Calculated properties

Task: estimate the r²SCAN result for Cr4CoFeO8 in Imm2.
Answer: largest spin moment on one atom 3.600 μB